DFT results

* AlFe2 [I4/mmm], (100) face, t_film = 4.3 Å: HSE06 electron work function 3.74 eV
* NbS2 [P-6m2], sheet, 3 layers: vdW-DF-C09 cleavage energy 0.57 J m⁻²
* HfCuSiAs [P4/nmm], (100) surface, 3.6 Å film: rMS-RPBEl (remark: doubtful) electron work function 4.57 eV
* MgO [Fm-3m], As substituting for Mg, 1 in 27: AM05 (remark: doubtful: it includes the strain energy of another functional's geometry) substitution energy E_sub 7.64 eV
* Ni2Y3Zn [P4/mmm]: HSE06 calculated band gap 0.00 eV
* Br6HgRbSc [P312], H_i[0], 27-atom supercell, referenced to the pure elements: vdW-DF3-opt1 (remark: doubtful: it includes the strain energy of another functional's geometry) defect formation enthalpy ΔHf 1.26 eV
* SeTeTlY [P-6m2]: r2SCAN+rVV10 calculated direct band gap 2.082 eV
* scandium nickel borocarbide (ScNi2B2C), (100)-oriented slab, thickness: approx. 8 Å, indexing: ordered cell, substitution: Pd for outermost Ni: PBEsol electron work function 4.56 eV
* YAuSi [P31m], Li substituting for Au, 1 in 9: PET-OMAD-S (machine-learned potential) substitution energy E_sub 0.33 eV
* CdHg2Zn2Se5 [I-4m2], (100) surface, 8.3 Å film: LDA calculated band gap 0.91 eV
* Al6CoCu3 [P3m1], (11-20) face, t_film = 8.1 Å: r2SCAN+rVV10 mean density of states in a window of roughly ±0.2 eV centred on EF 0.306 states/eV per atom
* Fe11MnPd2Pt2 [Amm2], V_Fe[0] (site 5 of 7), 32-atom host supercell: PBEsol mean density of states in a window of roughly ±0.4 eV centred on EF 1.122 states/eV per atom, spin polarisation of the electronic states near the Fermi level -28.15 %, net spin magnetic moment per cell 64.91 Bohr magnetons, maximum site-projected spin moment 3.345 Bohr magnetons
* HfNi2Si2 [I4/mmm], Na_Hf, sublattice concentration 1/5: PBEsol substitution energy E_sub 2.83 eV
* gadolinium vanadate (GdVO4) [I41/a]: PBEsol+SOC maximum site-projected spin moment 6.744 Bohr magnetons, highest atom-resolved orbital moment mL in absolute value 0.014 Bohr magnetons
* PdZrWSe6 [Cm], sheet, 2 layers: HSE06+D3(BJ) (remark: doubtful) electron work function 5.72 eV
* Nb3W5 [Im-3m], H_i[0], 32-atom host supercell: r2SCAN+SOC mean density of states in a window of roughly ±0.4 eV centred on EF 0.455 states/eV per atom